Relaxed structures from a DFT study of the gas-phase protolysis WO(NH2)F3 + NH3 → WO(NH2)2F2 + HF

They can include metastable forms and fragments. Learned potentials proposed many of the starting structures.

A free molecule (3 F, 2 H, 1 N, 1 O and 1 W atoms, singlet), relaxed in ωB97X-D3(BJ):
8
pbc="F F F"
W 0.395 -0.544 -0.007
F -0.609 -1.03 1.48
F 0.754 0.002 -1.748
F 0.187 -2.283 -0.649
N -0.696 1.067 0.047
H -0.648 1.786 -0.66
H -1.279 1.309 0.834
O 1.897 -0.305 0.703

The reactants' complex (3 F, 5 H, 2 N, 1 O and 1 W atoms, singlet), relaxed in ωB97X-D3(BJ):
12
pbc="F F F"
W 0.093 0.354 -0.192
F 1.499 0.156 1.052
F 0.685 -1.402 -0.839
F -1.558 -0.134 -0.967
N 1.009 1.115 -1.688
H 1.06 2.099 -1.908
H 1.5 0.527 -2.348
O -0.486 1.803 0.474
N -0.853 -0.961 1.431
H -1.865 -0.882 1.446
H -0.481 -0.758 2.354
H -0.605 -1.916 1.184
